Simulation summary

r2SCAN+rVV10 gives the reaction Mg-O-H* + ZnEt2 → Mg-O-ZnEt* + C2H6 (next cycle's ligand exchange; following O-H* + MgCp2 → O-Mg(C5H5)* + CpH and then O-Mg(C5H5)* + H2O → O-Mg(OH)* + CpH; the grafted Mg is bonded to two O and one OH of the surface) on (101) face of α-cristobalite (SiO₂) bearing 4.9 single silanols (≡Si–OH) per square nanometre (computational cell spanning 1.63 nm^2) (remark: not checked against measurements; other bonds change too; the starting surface has a lower form) an E(separated products) − E(separated reactants) of -2.34 eV, an E(adsorbed products before desorption) − E(separated reactants) of -2.52 eV and a desorption energy of the gas-phase product of 0.18 eV.
r2SCAN+rVV10 on r2SCAN geometries gives an extra Ir atom in amorphous Nb2O5 (charge +3, mean over cells) (remark: not checked against measurements; a learned potential made the glass; a lower path may be missing; a saddle is unconfirmed; the glass settles at the lowest site, which raises the barrier) a migration energy barrier to a distance of 10 Å, referenced to the lowest site of 3.00 eV.
PBE0-D3(BJ)//ωB97X-D3(BJ) gives gaseous Rh(N(CH3)2)F5 (remark: spin-contaminated) an energy of the quartet relative to the doublet of 21.8 kJ/mol.
LC-ωPBE-D3(BJ)/SMD//B3LYP-D4 gives the formation of NH₃ and Si(OH)₂(NH₂)(OOH) from Si(OH)₂(NH₂)₂ and H₂O₂ in aqueous solution (undissociated solutes at 1 mol L⁻¹ in pure water, no explicit solvent molecules) (remark: checked against only a few measurements) a Gibbs free energy of reaction at 25 °C of -21.7 kJ/mol.
RPBE on rescaled rev-vdW-DF2 geometries predicts that Mg substituting for one Si atom in the top layer of Si/Ti-terminated Ti₅Si₃(0001) (Mg moves off-site on relaxation) (remark: the same calculation in rev-vdW-DF2 missed its lab check on pure metals; not fully relaxed; reference state: run without spin, though it may be magnetic) has a segregation energy ΔE_seg referenced to a like site 5.1 Å beneath the surface (negative values favour this site) of -1.43 eV.
HSE06 predicts that interstitial O in amorphous In-Zn oxide (In:Zn = 1:2) (mean over 4 sites with 2 In + 2 Zn around the defect's anion, Fermi level at the conduction band minimum, against ½O2) (remark: a learned potential made the glass; not checked against measurements, and a related check on crystals missed) has a ΔE_f (charge -2) of -0.44 eV.
r2SCAN ΔSCF on r2SCAN+rVV10 geometries gives an N atom (in C2H7NSi; bonded to 2 C and Si; accepting an H bond from O) of the adsorbed product of the step O-H* + O-SiH(NMe2)2* → (O)2SiH(NMe2)* + HNMe2 (earlier: SiH(NMe2)3 binds at O-H and loses NMe2 as HNMe2) on hydroxylated (0001) surface of α-Al₂O₃ with a bridging OH density of 15.3 nm⁻² (surface coverage 0.73 nm⁻²) (remark: not checked against measurements; the product may have lower forms) a N 1s binding energy shift with respect to N bound to 2 C and one Si in gaseous tris(dimethylamino)silane of -1.29 eV, a N 1s XPS binding energy shift due to initial-state effects, relative to N attached to 2 C and Si in 3DMAS vapor of -0.49 eV and a relaxation contribution to the N 1s BE shift relative to N bonded to 2 C and Si in the free SiH(NMe2)3 molecule of -0.80 eV.
HISS gives H_i close to the Ge(001)–SiO₂ boundary (d = 4.2 Å into Ge, interface 2, q = +1: bonded to 2 Ge, q = -1: bonded to 1 Ge, E_F at VBM of Ge, referenced to H₂ molecules) (remark: one site in one model; its depth differs with its charge; not checked against measurements) a ΔE_f, charge state +1 of 0.91 eV and a ΔE_f, charge state -1 of 2.10 eV.
r2SCAN+rVV10 predicts that the reaction Si-C + HCl → Si-Cl + H-C of one molecule with one Si-C bond in hydrogenated amorphous silicon carbonitride (a-SiCN:H, 21 at.% H, Si₄₆N₃₂C₂₆H₂₈ cell) (at one bond of length 1.94 Å chosen for a low saddle-point energy, nearest neighbours 2 N and 2 C for the attacked Si and 4 Si for the leaving C (at 85°, 91° and 134° relative to the bond)) (remark: barely checked against measurements; the glass is a bond-switching model; this glass's gap and easiest reactions may be those of defects; probably about 0.2 eV too low, to judge by coupled cluster on molecules; the highest of 2 saddles; a higher saddle may lie on the way) has a transition-state energy relative to the gas-phase molecule and pristine glass of 0.75 eV and an energy barrier relative to the most stable pre-reaction complex at the bond of 1.34 eV.
HSE06 gives V_O–N complex near the a-Al₂O₃/a-InGaZnO₄ interface (at a depth of 0.4 Å in amorphous Al₂O₃ from interface 2) (remark: one site in one model; includes a wider rearrangement of the stack; an unsure charge correction; this method missed its lab check) an E_t − E_v (+5/+4), a-InGaZnO₄ of 1.21 eV.
ωB97M-V/C-PCM//B3LYP-D4 gives the aqueous cleavage of the In-P bond of In(OH)2(H2O)-PH2 (a cluster model of InP) by OH⁻ (6 further explicit waters, etchant at 1 mol/L, an alternative to the lowest path found, hydrolysis) (remark: this method missed its lab check; the metal has fewer neighbors than in many solids, so may react far more easily than its film; the metal may hold too few waters; ωB97M-V's barriers on metals are below measured ones) an overall free-energy barrier ΔG‡ (25 °C, largest climb from the reactants or any earlier minimum) of 118.0 kJ/mol.
r2SCAN gives an O atom (neighbours Ga at 1.89 Å (which has 4 O), Ga at 1.92 Å (4 O), Ga at 1.94 Å (4 O); 2.19 Å from the defect) at an O vacancy (charge +2; the missing O was bonded to 3 Ga; nearest metals Ga at 1.7 Å, Ga at 1.9 Å, Ga at 2.5 Å, Ga at 3.3 Å and Zn at 3.3 Å) in gallium zinc oxide (amorphous, 2 Ga per 1 Zn) (remark: not checked against measurements; a learned potential made the glass; includes a lasting rearrangement of the glass; without the cell's charged background, about 0.2 eV higher per unit of positive charge; with the core hole its sign may differ) an initial-state O 1s core-level binding energy shift relative to the O average in the defect-free film of 0.81 eV and an initial-state ΔBE(O 1s) vs. the same atom without the defect of 1.18 eV.
RPBE + harmonic transition-state theory on rescaled r2SCAN geometries and vibrations gives interstitial helium (Heᵢ) diffusion in Hf1 N1 (Fm-3m, #225) (He partial pressure 1 bar, ideal dilute solution model, compounds not considered) (remark: not checked against measurements) a log₁₀ of the permeability Φ (atoms m⁻¹ s⁻¹) at 100 °C of -58.7, a log₁₀ of the permeability Φ (atoms m⁻¹ s⁻¹) at 400 °C of -25.4 and a log₁₀ of the permeability Φ (atoms m⁻¹ s⁻¹) at 800 °C of -9.9.
PBEsol on rescaled r2SCAN geometries gives a free-standing 3 nm thick (010) film of NiSi (Pnma) (18 atomic layers, with 3.5 N atoms/nm² adsorbed in an ordered layer on the top face, 300 K, current along [001]) (remark: not checked against measurements) a G_ball/W (ΔE_F = -0.2 eV) of 13.1 G₀/nm, a G_ball/W (ΔE_F = -0.1 eV) of 13.7 G₀/nm, a G_ball/W (ΔE_F = +0.1 eV) of 14.0 G₀/nm and a G_ball/W (ΔE_F = +0.2 eV) of 14.7 G₀/nm.
r2SCAN molecular dynamics gives one impact of a neutral 50 eV Ar atom on (2×1) O overlayer of 0.5 ML coverage on Mo(110), O in threefold hollows (incident at 30° from the normal, on a line that passes 0.18 Å from Mo at the top and 1.82 Å from O 1.1 Å above the top, slab at 0 K, depths below the host's highest atom, negative above it) (remark: one trajectory, not a mean) a ΔE_pot at 0.8 fs of -0.03 eV, a ΔE_pot at 5 fs of -0.03 eV, a ΔE_pot at 9.2 fs of 0.06 eV, a ΔE_pot at 13.4 fs of 0.54 eV, a ΔE_pot at 17.6 fs of 2.97 eV and a ΔE_pot at 22.8 fs of 26.57 eV.
CCSD(T)//ωB97X-D3(BJ) predicts that the gas-phase dissociation GaF3(NHMe2) → GaF2(NHMe2) + F (remark: not checked against measurements) has a BDE(0 K) of 5.82 eV.
r2SCAN+rVV10 gives the band of the symmetric Ru-C stretch of CH bonded to two C and Ru (mixed with the bend of OH bonded to Hf and Ru; one mode per cell) at the reacting site after the step O-H* + Ru(EtCp)(dmpd) → O-Ru(EtCp)* + Hdmpd (dmpd = 2,4-dimethylpentadienyl) on hydroxylated monoclinic HfO2(-111), with 2.3 terminal OH and 2.3 bridging OH per nm² (1.3 nm² cell) (remark: the product may have lower forms) a mean bond distance of the stretching bonds of 2.130 angstrom, an interatomic force constant along the bond axis, from the Cartesian Hessian of 7.6 eV/Å² and a band composition (share of the assigned motion) of 39 %.
optB88-vdW//rev-vdW-DF2 predicts that CH₃CHCHC* → CH₂CHCHC* + H* on the Si/Ti-terminated C54-TiSi₂(131) surface (lattice parameters a < b < c) (remark: not checked against measurements) has a reaction energy with each species adsorbed separately of 0.15 eV.
r2SCAN predicts that a platinum-for-vanadium substitution in N1 V2 (P-31m, #162) (remark: not checked against measurements) has a defect formation energy of dissolved Pt, chemical potentials fixed by bulk Pt and bulk V of 3.21 eV.
HSE06 on r2SCAN geometries predicts that a Zn atom (bonded to 4 O; 3.24 Å from the defect) at interstitial H (charge -1; as H on metal; nearest metals In at 1.8 Å, In at 2.1 Å, Zn at 2.2 Å, Zn at 2.4 Å and Zn at 3.2 Å) in a-InGaZnO (In:Ga:Zn = 1:1:4) (remark: such values missed their lab check; a learned potential made the glass; usually not the lowest form at this charge) has a ⁶⁷Zn quadrupolar coupling constant C_Q of -18.0 MHz.
rev-vdW-DF2//r2SCAN+rVV10 predicts that the reaction N-H* + InMe3 → N-InMe2* + CH4 (first ligand exchange) on θ-TaN(0001) terminated by a full layer of NH at the sites of the next N layer (0.89 nm² simulation cell) (remark: not checked against measurements; a structure isn't fully relaxed; its electronic state is in doubt) has an energy of reaction from isolated reactants to adsorbed products, before any product desorbs of -1.14 eV and a desorption energy of the gaseous product of 0.16 eV.
r2SCAN+rVV10 gives the reaction Ga* + 3 F* + SiH4(g) → Ga vacancy + GaHF2(g) + SiH3F(g) at a top Ga atom (originally bonded to 5 F) on GaF3(01-12) at its fivefold site (2.01 nm² cell) (remark: this method missed its lab check on which materials etch) an overall ΔE per removed atom of 3.92 eV.
PBEsol ΔSCF on r2SCAN+rVV10 geometries gives an O atom (in C12H10Co2O6; bonded to C, and to Al of the surface; O-C 1.19 Å, O-surface Al 2.02 Å) of reacted dicobalt hexacarbonyl tert-butylacetylene (rearranged) on clean AlN(10-10) (surface coverage 0.59 nm⁻²) (remark: not checked against measurements; other products may be lower; less sure, as electrons probably drifted into a level that the hole pulls down) a core-level O 1s binding-energy shift (relative to O bonded to C in gaseous CCTBA) of -0.82 eV.
r2SCAN molecular dynamics predicts that the O recoil in Ga1 In1 O4 Zn1 (Ga/Zn-ordered layered cell with b shortest and c longest, coordinated by 1 Ga and 3 In, 182-atom cell, 0 K, kick direction [-0.93 1 -0.13], 51° off the closest bond direction, missing the O atom 3.3 Å downrange by 0.7 Å, one MD trajectory at 20.6 eV recoil energy) (remark: may be off, as a trajectory didn't conserve energy well) has a potential energy relative to the perfect crystal at 28.31 fs of 10.14 eV, a potential energy relative to the perfect crystal at 41.35 fs of 11.44 eV, a potential energy relative to the perfect crystal at 62.16 fs of 13.54 eV, a potential energy relative to the perfect crystal at 92.79 fs of 15.32 eV, a potential energy relative to the perfect crystal at 140.37 fs of 14.30 eV and a potential energy relative to the perfect crystal at 207.97 fs of 13.26 eV.